Calculated properties

Ag$_3$Sn$_6$As (P2$_1$/m)
functional: r²SCAN
net magnetization: 0.00 μ_B/atom

BaZr(BO$_3$)$_2$ (barium zirconium borate) (R$\bar{3}$)
functional: AFQMC on cohesion (with the RPA's size correction)
auxiliary-field QMC cohesive energy E$_{coh}$: 6.87 eV atom⁻¹
proportion of the cohesion energy arising from correlation effects: 28 %

Ba2Sb2Te5 (C2221)
functional: r²SCAN
volume: 41.7 Å^3/atom

LiBePO4 (R3)
functional: an optimally tuned hybrid
calculated band-gap energy: 10.46 eV